A (001)-oriented surface of AgSb2F12 [P-1, no. 2] was studied in r2SCAN+rVV10, where its surface energy γ equals 0.14 J/m^2. Within r2SCAN+rVV10, a (110)-oriented surface of ZnCd2Te2Se [Cmc2_1, no. 36] is found to have a surface energy γ of 0.38 J/m^2. Within r2SCAN meta-GGA, a (010)-oriented surface of Al2GaN3 [Cm, no. 8] is found to have a surface energy γ of 2.31 J/m^2. The (001) surface of ZnAl2Se2S2 [Imma] was studied in r2SCAN meta-GGA, where its surface energy γ equals 0.55 J/m^2.